Computed values

extra iridium atom in amorphous SiOₓ where x = 1.5, charge 0, mean over cells / HSE06 on r2SCAN geometries (remark: not checked against measurements; the glass is a bond-switching model; may be too low, as a lower state was found) / barrier to migrate 10 Å from its lowest site: 3.65 eV
CoAl [Pm-3m], in compression along [111], other stresses relaxed / DFT-r2SCAN (remark: past the first instability in r2SCAN) / volume change (at 30% compressive strain): -19.5 %
hydroxyl-terminated α-Al2O3(0001) with 15.3 bridging OH groups per nm², etch step *Al + *OH + HF(g) + H2O(g) → *Al-F + H2O(g) + H2O(g) (HF turning OH into H2O, with H2O as the proton's relay), 1.37 nm² cell / ωB97M-V//r2SCAN+rVV10 (remark: not checked against measurements; a better way to the gas may need less; a lower path may exist; a surface atom is also pulled from its site) / overall barrier (largest rise from any state to a later one, desorption included): 3.17 eV
RuTi [Pm-3m, cubic], vacancy-mediated Re diffusion, on Ru's site, paired with a vacancy of Ru / DFT-r2SCAN / Bader charge of Re (at the transition state): -0.94 e / magnetic moment of Re (at the transition state): 0 μB / relaxation volume (at the transition state): -0.1 Å³ / shortest Re-Ru distance (at the transition state): 2.59 Å / shortest Re-Ti distance (at the transition state): 2.59 Å
In-Zn-O in the amorphous phase (In:Zn at. ratio 5:1), O atom (bonded to 3 In and 1 Zn; 3.51 Å from the defect) at interstitial H (charge -1; as H on metal; nearest metals In at 1.9 Å, In at 2.0 Å, Zn at 2.7 Å, In at 2.9 Å and In at 3.5 Å) / DFT-r2SCAN (remark: such values missed their lab check; a learned potential made the glass; usually not the lowest form at this charge; includes a lasting rearrangement of the glass) / quadrupole coupling C_Q of ¹⁷O: -2.59 MHz / field-gradient asymmetry η: 0.70
zirconium disilicide (ZrSi2) [Cmcm, orthorhombic], C49 structure, axes c < a < b, in tension along [010], other stresses relaxed / DFT-PBEsol (remark: the same calculation in r2SCAN missed its lab check) / ideal tensile strength (first peak of the true stress): 20.4 GPa
CH2CCHC(CH2)O(ads) → CH2CCHCCH2(ads) + O(ads) on Al/Cu-terminated η2-CuAl(001) in the b < c < a axis setting / rev-vdW-DF2 (remark: a much lower path may exist) / C-O distance in the transition state (breaking bond): 1.85 Å / magnitude of the transition state's imaginary frequency (rigid slab): 311 cm-1 / net Bader charge on the adsorbate in the transition state: -3.23 e / zero-point correction to the forward barrier: -0.10 eV
tetragonal strontium titanium trioxide [I4/mcm, tetragonal], W on the Ti site, charge +1, spin 1/2, about C1 symmetry, nucleus: Ti with 6 O at 1.89 to 2.00 Å, 3.92 Å from the atom with the most spin / DD-PBE0 on HSE06 geometries (remark: hardly checked against measurements for such a metal; much of the isotropic part may be the PAW potential's error; some of the distortion may be the host's own; the orbital term is left out, and may be large) / isotropic ⁴⁷Ti hyperfine coupling a: 4.32 MHz
aqueous cleavage of the Si-Si bond of SiF3-SiH2BH3⁻ (a cluster model of boron-doped silicon) by F⁻, 3 further explicit waters, etchant at 1 mol/L, associative path / DLPNO-CCSD(T)/CBS//B3LYP-D4 plus ωB97M-V/SMD solvation (remark: this method missed its lab check; no saddle was found, so a constrained structure stands in for it; in ωB97M-V/SMD it lies below a neighboring minimum, so is no barrier from that side; continuum solvation is poor at so high a charge) / Gibbs energy of the first transition state relative to the separated reactants (Si-F forms, 25 °C): 41.6 kJ/mol
hydroxylated (-111) surface of monoclinic HfO2 with 2.3 terminal and 2.3 bridging OH groups per nm², surface O atom (bonded to H and Hf, and to Si of the adsorbate; 0.2 Å above the adsorbate-free surface's top heavy atom) beside intact adsorbed SiMe2Cl2, coverage 0.76 per nm² / r2SCAN ΔSCF on r2SCAN+rVV10 geometries (remark: its lab check passed, but had no case like this; partly dissociated, with a bond stretched by over 18%; at best metastable, as a reacted form is lower) / core-level O 1s binding energy (from the vacuum level of the adsorbate-free surface, calibrated to one measured line): 538.01 eV / core-level O 1s binding-energy shift (relative to the substrate's own line): 2.81 eV / initial-state part of the O 1s shift (relative to the substrate's own line): 1.59 eV / final-state (screening) part of the O 1s shift (relative to the substrate's own line): 1.22 eV
interstitial H near the interface of ZrO2/SiO2 on Si(001), 0.7 Å into the amorphous SiO2 from interface 2, the first interface of SiO2 with ZrO2, bonded to 1 O at charge +1, bonded to 2 Zr at charge -1 / TASK (remark: one site in one model; the H stays a proton, with its electrons on the stack's own atoms; its depth differs with its charge; the same calculation in HSE06 missed its lab check) / effective correlation energy U (charge 0): -2.12 eV
bare CoSi2(111), ending in a Si-Co-Si trilayer, F atom (bonded to Mo; 3.7 Å above the adsorbate-free surface's top heavy atom; one of 2 alike) of intact adsorbed MoF6, coverage 0.91 per nm² / PBEsol ΔSCF on r2SCAN+rVV10 geometries (remark: not checked against measurements; partly dissociated, with a bond stretched by over 18%; at best metastable, as a reacted form is lower) / core-level F 1s binding-energy shift (relative to F bonded to Mo in gaseous MoF6, after adding the adsorbate-free surface's work function): -4.14 eV
Si dangling bond (backed by three C) with added S near the interface of nitrided SiO2 on the polar faces of 4H-SiC, 0.7 Å into the 4H-SiC from interface 1, the Si face, (0001), of 4H-SiC against nitrided SiO2 / DFT-HSE06 (remark: one site in one model; a lower structure may be missing; its depth differs with its charge; this method missed its lab check) / transition level above valence band of 4H-SiC (0/-1): 1.63 eV
ZrC [Fm-3m], Mn migration by the vacancy mechanism, on C's site, paired with a vacancy of C / DFT-r2SCAN (remark: this method missed its lab check; a lower path may be missing) / activation energy of diffusion at a fixed vacancy concentration: 2.18 eV
amorphous InGaZnO4 with a surface OH density of 6.9 nm⁻², band of the bend of OH bonded to Ga and In (the 2nd highest in wavenumber of 4 such; one mode per cell) at the reacting site after the step O-H* + O-WF5* → (O)2WF4* + HF (earlier: WF6 binds at O-H and loses F as HF), 1.2 nm² cell / DFT-PBEsol (remark: not checked against measurements; one small patch, and a learned potential made the glass; the product may have lower forms) / infrared intensity (per cell, field normal to the surface): 2.0 km/mol
gallium mononitride (GaN), Al on the Ga site next to Li on the Ga site, net spin 3 μB at charge +1 and 2 μB at charge 0 / DFT-HSE06 (remark: the same atoms are lower as another defect; the spin is unsure; such energies were too low in their lab check) / vertical emission energy if radiative (electron capture at charge +1): 2.63 eV / vertical photoionization energy (hole release from charge +1): 0.58 eV